LAK on r²SCAN geometries run on a-In–Ga–Zn–O with cation ratio In:Ga:Zn = 2:3:1, Ga atom (bonded to 5 O; 3.25 Å from the defect) at interstitial H (charge -1; as H on metal; nearest metals In at 1.9 Å, In at 2.0 Å, Ga at 3.0 Å, Ga at 3.2 Å and In at 3.4 Å) (remark: such values missed their lab check; a learned potential made the glass; the structure isn't a minimum in HSE06; usually not the lowest form at this charge) finished: quadrupole coupling C_Q of ⁷¹Ga = -13.5 MHz
LAK on r²SCAN geometries run on amorphous indium gallium oxide with an atomic In:Ga ratio of 1:5, Ga atom (bonded to 4 O; 3.66 Å from the defect) at an O vacancy holding one H (charge +1; as H on metal; the missing O was bonded to 1 In and 2 Ga; nearest metals Ga at 1.8 Å, In at 2.3 Å, Ga at 3.0 Å, Ga at 3.6 Å and Ga at 3.7 Å) (remark: such values missed their lab check; a learned potential made the glass; includes a lasting rearrangement of the glass) finished: quadrupole coupling C_Q of ⁷¹Ga = 11.1 MHz
r2SCAN run on a-In–Ga–Zn–O with cation ratio In:Ga:Zn = 1:4:1, Ga atom (neighbours O at 1.80, 1.86, 1.86 and 1.87 Å; nearest metal Ga at 3.11 Å; 2.56 Å from the defect) at an O vacancy (charge +2; the missing O was bonded to 1 In and 2 Ga; nearest metals Ga at 2.6 Å, In at 2.6 Å, Ga at 2.8 Å, Ga at 3.0 Å and Ga at 3.2 Å) (remark: such values missed their lab check; a learned potential made the glass) finished: quadrupole coupling C_Q of ⁷¹Ga = -12.2 MHz, field-gradient asymmetry η = 0.28
r2SCAN run on amorphous InGaZnO4, Ga atom (bonded to 4 O; 3.78 Å from the defect) at an O vacancy holding one H (charge -1; as H on metal; the missing O was bonded to 1 In, 1 Ga and 1 Zn; nearest metals Ga at 1.7 Å, Zn at 1.7 Å, In at 2.4 Å, Ga at 2.6 Å and In at 2.9 Å) (remark: such values missed their lab check; a learned potential made the glass; it may ionize in a larger cell; metals trap two of the electrons, and in HSE06 such forms are almost never as stable as charge +1) finished: quadrupole coupling C_Q of ⁷¹Ga = 30.5 MHz, field-gradient asymmetry η = 0.14
HSE06 on r²SCAN geometries run on amorphous gallium zinc oxide with an atomic Ga:Zn ratio of 5:1, Ga atom (bonded to 5 O; 3.27 Å from the defect) at an O vacancy holding two H (charge 0; as two H on metals; the missing O was bonded to 3 Ga; nearest metals Ga at 1.9 Å, Ga at 2.1 Å, Ga at 2.6 Å, Ga at 3.0 Å and Ga at 3.4 Å) (remark: such values missed their lab check; a learned potential made the glass) finished: quadrupole coupling C_Q of ⁷¹Ga = -17.4 MHz
HSE06 on r²SCAN geometries run on amorphous indium gallium oxide with an atomic In:Ga ratio of 2:1, Ga atom (bonded to 4 O at 1.79 to 1.89 Å), quenched sample no. 3, free of defects (remark: such values missed their lab check; a learned potential made the glass) finished: quadrupole coupling C_Q of ⁷¹Ga = -23.5 MHz
r2SCAN run on amorphous gallium zinc oxide with an atomic Ga:Zn ratio of 1:1, Ga atom (bonded to 4 O; 3.94 Å from the defect) at interstitial H (charge -1; as a hydroxyl; nearest metals Zn at 2.2 Å, Zn at 2.4 Å, Ga at 2.5 Å, Ga at 3.0 Å and Ga at 3.0 Å) (remark: such values missed their lab check; a learned potential made the glass; metals trap two of the electrons; includes a lasting rearrangement of the glass) finished: quadrupole coupling C_Q of ⁷¹Ga = 9.8 MHz, field-gradient asymmetry η = 0.47
r2SCAN run on amorphous indium gallium oxide with an atomic In:Ga ratio of 1:1, Ga atom (bonded to 4 O; 3.45 Å from the defect) at interstitial H (charge -1; as a hydroxyl; nearest metals Ga at 2.3 Å, Ga at 2.6 Å, In at 2.6 Å, In at 2.9 Å and Ga at 3.1 Å) (remark: such values missed their lab check; a learned potential made the glass; metals trap two of the electrons, and in HSE06 such forms are almost never as stable as charge +1; includes a lasting rearrangement of the glass) finished: quadrupole coupling C_Q of ⁷¹Ga = -10.9 MHz, field-gradient asymmetry η = 0.47
r2SCAN run on amorphous In-Ga-Zn oxide (In:Ga:Zn = 1:3:6), Ga atom (with a share of the trapped electrons; neighbours O at 1.89, 1.93 and 1.94 Å; nearest metal Zn at 2.36 Å; 2.61 Å from the defect) at interstitial H (charge -1; as a hydroxyl; nearest metals Zn at 2.4 Å, Ga at 2.4 Å, Ga at 2.6 Å, Ga at 2.8 Å and Zn at 3.1 Å) (remark: such values missed their lab check; a learned potential made the glass; metals trap two of the electrons, and in HSE06 such forms are almost never as stable as charge +1) finished: quadrupole coupling C_Q of ⁷¹Ga = -26.3 MHz, field-gradient asymmetry η = 0.18
LAK on r²SCAN geometries run on amorphous In-Ga-Zn oxide (In:Ga:Zn = 2:1:2), Ga atom (bonded to 4 O; 3.20 Å from the defect) at an O vacancy with one H 2.2 Å away (charge -1; as H on metal; the missing O was bonded to 1 In and 3 Zn; the metals nearest to the vacant site are Zn at 1.5 Å, In at 1.9 Å, Zn at 2.4 Å, Zn at 2.5 Å and Zn at 3.7 Å) (remark: such values missed their lab check; a learned potential made the glass; metals trap two of the electrons, and in HSE06 such forms are almost never as stable as charge +1; the sign means little, as η is near 1) finished: quadrupole coupling C_Q of ⁷¹Ga = 18.4 MHz
r2SCAN run on Ga2O3 with an amorphous structure, Ga atom (bonded to 4 O; 2.88 Å from the defect) at an O vacancy (charge +2; the missing O was bonded to 3 Ga; nearest metals Ga at 1.9 Å, Ga at 2.2 Å, Ga at 2.9 Å, Ga at 3.0 Å and Ga at 3.2 Å) (remark: such values missed their lab check; a learned potential made the glass; includes a lasting rearrangement of the glass) finished: quadrupole coupling C_Q of ⁷¹Ga = -7.3 MHz, field-gradient asymmetry η = 0.56
HSE06 on r²SCAN geometries run on a-In–Ga–Zn–O with cation ratio In:Ga:Zn = 1:3:2, Ga atom (bonded to 4 O; 3.55 Å from the defect) at interstitial H (charge +1; as a hydroxyl; nearest metals Zn at 2.2 Å, Zn at 2.4 Å, In at 2.6 Å, Zn at 2.6 Å and Ga at 2.9 Å) (remark: such values missed their lab check; a learned potential made the glass) finished: quadrupole coupling C_Q of ⁷¹Ga = -14.0 MHz
HSE06 on r²SCAN geometries run on amorphous gallium zinc oxide with an atomic Ga:Zn ratio of 2:1, Ga atom (bonded to 4 O; 3.09 Å from the defect) at an O vacancy (charge +2; the missing O was bonded to 2 Ga and 1 Zn; nearest metals Ga at 2.0 Å, Ga at 2.3 Å, Zn at 2.5 Å, Ga at 3.1 Å and Ga at 3.4 Å) (remark: such values missed their lab check; a learned potential made the glass; includes a lasting rearrangement of the glass; the sign means little, as η is near 1) finished: quadrupole coupling C_Q of ⁷¹Ga = -9.3 MHz
HSE06 on r²SCAN geometries run on amorphous In-Ga oxide (In:Ga = 3:1), Ga atom (bonded to 6 O at 1.92 to 2.05 Å), defect-free, quenched sample 6 (remark: such values missed their lab check; a learned potential made the glass) finished: quadrupole coupling C_Q of ⁷¹Ga = 12.5 MHz
r2SCAN run on amorphous indium gallium oxide with an atomic In:Ga ratio of 1:2, Ga atom (bonded to 4 O; 3.22 Å from the defect) at an O vacancy (charge +2; the missing O was bonded to 3 Ga; nearest metals Ga at 2.2 Å, Ga at 2.6 Å, Ga at 2.6 Å, Ga at 3.1 Å and Ga at 3.2 Å) (remark: such values missed their lab check; a learned potential made the glass; includes a lasting rearrangement of the glass) finished: quadrupole coupling C_Q of ⁷¹Ga = 21.5 MHz, field-gradient asymmetry η = 0.59
HSE06 on r²SCAN geometries run on a-In–Ga–Zn–O with cation ratio In:Ga:Zn = 3:1:2, Ga atom (bonded to 4 O; 3.47 Å from the defect) at an O vacancy (charge 0; the missing O was bonded to 4 In; nearest metals In at 2.0 Å, In at 2.1 Å, In at 2.2 Å, In at 2.6 Å and Ga at 3.5 Å) (remark: such values missed their lab check; a learned potential made the glass; includes a lasting rearrangement of the glass) finished: quadrupole coupling C_Q of ⁷¹Ga = 16.7 MHz